Calculated properties

DFT-PBEsol run on PdRu3 (Imm2) finished: mean distance from Pd to its 12 nearest neighbours = 2.685 Å